Computed values

Q: What does r²SCAN+D4 give for the (100) surface of Cu2InAlTe4 (I-4) (6.1 Å film)?
A: The surface energy is 0.7 J/m2.

Task: estimate the WC result for the point defect Ni_{Co} in SrCo2Ga3 (Cmcm, orthorhombic) (1-in-8 replacement).
Answer: density of states within about 0.4 eV of the Fermi level 0.695 states/eV per atom

Task: estimate the optB88-vdW result for the neutral point defect v_{S} (site 8 of 8) in ZrWMo2S8 (P3m1, trigonal) (36-atom supercell, referenced to the pure elements) (remark: doubtful: it includes the strain energy of another functional's geometry).
Answer: formation energy 2.6 eV

Q: What does HSE06 give for the point defect Ti_{Fe} in LiLa2FeO6 (R-3, rhombohedral) (1-in-4 replacement) (remark: not the ground state; doubtful: it includes the strain energy of another functional's geometry)?
A: The substitution energy is -4.1 eV.

Task: estimate the WC result for the (11-20) surface of TaNiCu (P-6m2) (6.2 Å film).
Answer: density of states within about 0.2 eV of the Fermi level 1.116 states/eV per atom

Task: estimate the r²SCAN+rVV10 result for the point defect Cr_{Ge} in Ni2Ge (P63/mmc, hexagonal) (25% Cr-doped).
Answer: density of states within about 0.4 eV of the Fermi level 0.672 states/eV per atom, spin polarisation near the Fermi level 5.84 %, net spin moment of the cell 4.009 μB and largest spin moment on one atom 2.998 μB

Q: What does r2SCAN give for La substituting for Ba (20-fold site) in BaPt3 (C2/m) (1 in 9)?
A: The substitution energy is -1.2 eV.

Q: What does mBEEF give for the (100) face of MgZnO2 (P4/nmm, tetragonal) (9.0 Å thick film)?
A: The computed band gap is 1.4 eV.
In the lab, Mg0.5Zn0.5O (alloy) shows a band gap of 4.5 eV (film, metastable solid solution).

Task: estimate the HISS result for the (11-20) surface of KUF6 (R-3) (3.8 Å film).
Answer: ionization energy 9.9 eV

Q: What does LDA give for Sn2SiGe3 (Pmm2, orthorhombic)?
A: The density of states within about 0.4 eV of the Fermi level is 0.109 states/eV per atom.

Task: estimate the HSE06 result for Au substituting for Pt (site 3 of 3) in NbV4Pt5 (P4/mmm) (20% Au).
Answer: density of states within about 0.4 eV of the Fermi level 0.520 states/eV per atom

Task: estimate the MACE-MPA-0+D3(BJ) (machine-learned potential) result for Sr3SSe2 (Immm, orthorhombic).
Answer: formation energy -2.2 eV/atom

Q: What does PET-OMat-S (machine-learned potential) give for the point defect Ge_{P} (site 5 of 5) in Ba2P7Br (P21/m, monoclinic) (1-in-28 replacement)?
A: The substitution energy is 1.2 eV.

Task: estimate the HSE06 result for LuAlSi (Cmcm, orthorhombic).
Answer: computed band gap 0.0 eV

Q: What does PBEsol give for the point defect In_{Sn} in ZnSnAsSb (I212121, orthorhombic) (1-in-8 replacement)?
A: The substitution energy is 0.0 eV.

Q: What does PET-OMAD-S (machine-learned potential) give for RbTlI2 (R-3m, rhombohedral)?
A: The bulk modulus is 14 GPa.

Task: estimate the r2SCAN result for the (110) face of MgTb (Pm-3m, cubic) (8.0 Å thick film).
Answer: work function 3.5 eV

Task: estimate the PBEsol result for BaAuBiSe3 (P21/m, monoclinic).
Answer: mean electron effective mass 0.26 m_e

Q: What does r2SCAN give for Ti2VC (P63/mmc, hexagonal)?
A: The lattice constant a is 2.957 Å and the lattice constant c is 14.03 Å.

Q: What does LDA give for the neutral point defect v_{La} (8-fold site) in La3YGa4 (P4/mmm, tetragonal) (32-atom supercell)?
A: The density of states within about 0.4 eV of the Fermi level is 0.677 states/eV per atom.

Task: estimate the r2SCAN result for CdSnO3 (R3c, rhombohedral).
Answer: elastic constant C33 214.8 GPa, elastic constant C44 79.87 GPa, Poisson's ratio (Hill average) 0.303, longitudinal speed of sound in a polycrystal 6.132 km/s, transverse speed of sound in a polycrystal 3.260 km/s and elastic Debye temperature 468.7 K
In the lab, CdSnO3 (perovskite structure, Pnma) shows a longitudinal speed of sound of 6.33 km/s (polycrystal) and a transverse speed of sound of 3.38 km/s (polycrystal).

Task: estimate the r²SCAN+D3(BJ)-ATM result for the point defect Cu_{Ir} in rutile-type IrO2 (1-in-16 replacement).
Answer: density of states within about 0.4 eV of the Fermi level 0.480 states/eV per atom, spin polarisation near the Fermi level -4.87 %, net spin moment of the cell 2.755 μB and largest spin moment on one atom 0.819 μB

Q: What does r2SCAN give for WMo (R3, rhombohedral)?
A: The density of states within about 0.4 eV of the Fermi level is 0.485 states/eV per atom.

Task: estimate the WC result for the point defect Ge_{Sn} in Pb5SnS5Se (P3m1, trigonal) (1-in-4 replacement) (remark: doubtful: it includes the strain energy of another functional's geometry).
Answer: substitution energy 0.8 eV